DFT results

With ωB97X-D3(BJ), we obtain for gaseous BiMe2 (name: dimethylbismuth) a r(Bi-C) (center to ligand) of 2.240 angstrom and a θ_C-Bi-C of 92 °.